Computed values

[ωB97M-V without VV10//ωB97X-D3(BJ)] gaseous W(CO)4(PH3), name: tetracarbonyl(phosphine)tungsten: permanent dipole moment = 5.15 D